InGaZnO4 (amorphous, quench rate = 3 K/ps), Zn atom (bonded to 3 O and 1 H; to 4 O without the defect; 1.76 Å from the defect) at an O vacancy holding one H (charge +1; as H on metal; the missing O was bonded to 2 In, 1 Ga and 1 Zn; nearest metals Ga at 1.6 Å, Zn at 2.0 Å, In at 2.2 Å, In at 2.6 Å and Zn at 3.3 Å) | HSE06 on r2SCAN geometries (remark: such values missed their lab check; a learned potential made the glass) | electric quadrupole interaction constant C_Q(⁶⁷Zn): -31.1 MHz
methyl-terminated amorphous SiO2 with residual OH (2.8 Si-CH3 and 1.4 OH per nm²), a model of SiOCH, reaction OH* + pyrrole → NC4H4* + H2O, 1.45 nm² cell | optB88-vdW//r2SCAN+rVV10 (remark: r2SCAN+rVV10 missed its lab check on barriers; one patch of a glass that a learned potential made; the slab may have a lower form) | activation barrier from the adsorbed state: 2.05 eV | transition-state energy referenced to the reactants at infinite separation: 1.24 eV
amorphous HfO2 surface bearing 6.7 OH groups per nm², reaction O-H* + HfCp2Cl2 → O-Hf(C5H5)Cl2* + CpH (HfCp2Cl2 = dichlorobis(cyclopentadienyl)hafnium) at a full inhibitor layer of aniline (bound by aniline + OH* → C6H6N* + H2O; 4.2 per nm²), less one molecule per cell,, 1.19 nm² cell, gas at 10 Pa | transition-state theory on r2SCAN+rVV10 (remark: not checked against measurements; from a constrained structure, not a true saddle; one patch of a glass that a learned potential made; other bonds change too; with estimated vibrations) | log10 of the net turnover frequency in s⁻¹ at 150 °C, neglecting competing reactions: -21.4 | log10 of the net turnover frequency in s⁻¹ at 250 °C, neglecting competing reactions: -17.7 | log10 of the net turnover frequency in s⁻¹ at 350 °C, neglecting competing reactions: -15.2